At the DFT-r2SCAN level, Na substituting for Gd in M-type GdTaO4 [C2/c] (1 in 4) shows a net spin moment of the cell of 19 μB and a largest spin moment on one atom of 6.929 μB.
At the DFT-HSE06 level, the (100) facet of SrAu2ZnGa [I-4m2] (8.6 Å thick film) (remark: doubtful: it includes the strain energy of another functional's geometry) shows a surface energy of 0.84 J/m².